Within r2SCAN+U+rVV10, K5MnZrNbO5F6 (P-421m, tetragonal) is found to have a bulk modulus K of 81 GPa.
Within r2SCAN, MgHg2ZnSe4 (I-42m, tetragonal) is found to have a bulk modulus K of 53 GPa.
In7As5S3 (R3m) was studied in r2SCAN+rVV10, where its bulk modulus K equals 48 GPa.
Within r2SCAN, CaAg6 (I4/mmm, tetragonal) is found to have a bulk modulus K of 80 GPa.
TlBaCu4Se4 (Cmmm, orthorhombic) was studied in r2SCAN, where its bulk modulus K equals 53 GPa.
MgIn3N4 (P-43m, cubic) was studied in r2SCAN+rVV10, where its bulk modulus K equals 131 GPa.
Ag2ZnIn2S5 (Cm, monoclinic) was studied in r2SCAN, where its bulk modulus K equals 62 GPa.
Sr3GeO (Pnma) was studied in r2SCAN, where its bulk modulus K equals 49 GPa.
K2ZnV2O7 (P42/mnm, tetragonal) was studied in r2SCAN+rVV10, where its bulk modulus K equals 43 GPa.
BaCaMgTe3 (Pnma, orthorhombic) was studied in r2SCAN, where its bulk modulus K equals 25 GPa.
Within r2SCAN+rVV10, Zr2RhPtCuSn2 (R3m, rhombohedral) is found to have a bulk modulus K of 156 GPa.
Within r2SCAN+U+rVV10, CuNi2O3 (C2/m) is found to have a bulk modulus K of 196 GPa.